First-principles data

Calculations on TbHSe [P-6m2] with HSE06 hybrid DFT (remark: 4f levels left out) yield a calculated smallest direct band-gap energy Eg,dir of 2.72 eV and a calculated band gap in the presence of spin-orbit coupling of 2.24 eV.